DFT results

DFT (LDA) predicts that Mn2S3 (space group R-3c) (at 1.5 GPa) has a N(E) within ~0.2 eV of E_F of 0.654 states/eV per atom and a largest local spin magnetic moment μ_spin of 1.935 Bohr magnetons.
DFT-PBEsol gives ZnV4C2As (space group P-6m2, no. 187) a N(E) within ~0.2 eV of E_F of 0.527 states/eV per atom, a G_Hill of 122.3 GPa, a Hill Young's modulus E_H of 301.7 GPa, a C11 of 350.7 GPa, a C12 of 98.26 GPa and a C13 of 126.4 GPa.
TM predicts that Cu8Ag (space group P-31m, no. 162) (-0.5% [1-100] uniaxial strain) (remark: doubtful: the k-mesh, or the interpolation on it, may be too coarse) has a N(E) within ~0.2 eV of E_F of 0.269 states/eV per atom.
vdW-DF-C09 gives TiSc2MgO (space group P4/mmm, no. 123) a N(E) within ~0.2 eV of E_F of 0.737 states/eV per atom.